DFT results

When monoclinic AgCu$_9$ (space group C2/m) is calculated with DFT-HSE06, the computed energy band gap is 0.0 eV.

When neutral hydrogen in an interstitial position in cubic Mg$_4$HfSnO$_8$ (space group F$\bar{4}$3m) (28-site supercell) is calculated with DFT-r2SCAN, the largest host-atom relaxation distance is 0.230 Å.

We ran PBEsol+D3(BJ) on monoclinic Bi$_4$SSe$_5$ (space group Cm) and found that its electron band mass is 0.15 m0.

When the neutral titanium vacancy (site 1 of 2) in tetragonal trititanium aluminide (space group I4/mmm) (36-site supercell) is calculated with r2SCAN+rVV10, the density of states N(E) averaged over approximately E$_F$ ± 0.4 eV is 1.041 states/eV per atom.

When Sb substituting for P in BaGaP2O8 (space group P-3) (1 in 6) is calculated with DFT-PBEsol, the ΔE$_{sub}$ is 5.4 eV.

When the (010) face of monoclinic CuIn$_2$Se$_3$Cl (space group Cm) (8.2 Å thick) is calculated with r2SCAN+D3(BJ)-ATM, the computed minimum vertical band gap is 0.712 eV.

We ran DFT (LDA) on cadmium substituting for zinc in triclinic ZnIn$_2$S$_2$Se$_2$ (space group P1) (1 in every 5 substituted) (remark: doubtful: it includes the strain energy of another functional's geometry) and found that its ΔE$_{sub}$ is 0.3 eV.

We ran DFT-HSE06 on the neutral molybdenum vacancy (next to 3 S and 3 Se) in trigonal TaMoS$_3$Se (space group P3m1) (36-site supercell) and found that its density of states N(E) averaged over approximately E$_F$ ± 0.4 eV is 0.396 states/eV per atom.

We ran DFT-HSE06 on the (100) face of orthorhombic NaAgN$_2$O$_4$ (space group Fdd2) (7.7 Å thick) and found that its electron affinity (EA) is 2.8 eV.

When the (101) surface of La2Sc4Ge3O2 (space group I4/mmm) (12.6 Å film) is calculated with DFT-r2SCAN, the average nearest-neighbor distance ⟨d$_{NN}$⟩ is 2.420 Å, the slab thickness between the outermost nuclei is 11.94 Å and the min. internuclear distance is 2.142 Å.

We ran DFT-HSE06 on a neutral mercury-on-tellurium antisite (next to 1 Cd, 1 Hg and 2 Zn) in monoclinic Cd$_2$HgZnTe$_4$ (space group Pm) (32-site supercell) and found that its computed largest spacing between adjacent energy levels near the Fermi level is 1.121 eV and its computed energy gap between occupied and unoccupied states is 1.121 eV.

We ran DFT-r2SCAN on Zn substituting for Nb in WC-type NbN (space group P-6m2) (12.5% Zn) and found that its density of states N(E) averaged over approximately E$_F$ ± 0.4 eV is 0.395 states/eV per atom.

When the (11-20) surface of PdNi5 (space group P-6m2) (7.6 Å film) is calculated with DFT-HSE06, the computed energy band gap is 0.0 eV.

We ran DFT-r2SCAN on the (110) surface of GdCu (space group Pm-3m) (12.2 Å film) and found that its E$_{vac}$ − E$_F$ is 3.2 eV.

When trigonal BaSrPt$_2$Ga$_2$ (space group P$\bar{3}$m1) is calculated with SOGGA, the density of states N(E) averaged over approximately E$_F$ ± 0.4 eV is 0.632 states/eV per atom.

We ran DFT-HSE06 on the (110) surface of Ti3IrO (space group Cmcm) (5.7 Å film) and found that its computed energy band gap is 0.0 eV.